DFT results

[r2SCAN+rVV10] cubic strontium titanate (110) on a rhombohedral bismuth ferrite (11-20) substrate: work of interfacial separation = 2.69 J/m2, shortest nearest-neighbour distance across the interface = 1.91 Å, interface dipole potential = -0.474 eV
[r2SCAN+rVV10] orthorhombic osmium diphosphide (101) on an orthorhombic iron diphosphide (101) substrate: work of interfacial separation = 4.19 J/m2, shortest nearest-neighbour distance across the interface = 2.25 Å, interface dipole potential = 0.319 eV
[r2SCAN+rVV10] tetragonal lanthanum oxybromide (001) on a cubic gallium arsenide (100) substrate, lattice match 2: work of interfacial separation = 0.373 J/m2, shortest nearest-neighbour distance across the interface = 3.07 Å, interface dipole potential = -0.209 eV
[r2SCAN+rVV10] cubic magnesium sulfide (100) on a cubic potassium bromide (100) substrate: work of interfacial separation = 0.247 J/m2, shortest nearest-neighbour distance across the interface = 2.77 Å, interface dipole potential = 0.634 eV
[r2SCAN+rVV10] α-Al (100) on a chalcopyrite zinc tin antimonide (100) substrate (remark: this method failed a lab check: work of separation): work of interfacial separation = 0.924 J/m2
[r2SCAN+rVV10] thortveitite-type indium disilicate (010) on a trigonal hafnium disulfide (0001) substrate: work of interfacial separation = 0.441 J/m2, shortest nearest-neighbour distance across the interface = 2.64 Å, interface dipole potential = 0.711 eV
[r2SCAN+rVV10] hexagonal palladium monotelluride (10-10) on a cubic aluminum arsenide (110) substrate (remark: this method failed a lab check: work of separation): work of interfacial separation = 0.972 J/m2
[r2SCAN+rVV10] α-Al (111) on a hexagonal manganese telluride (0001) substrate, lattice match 2 (remark: this method failed a lab check: work of separation): work of interfacial separation = 0.468 J/m2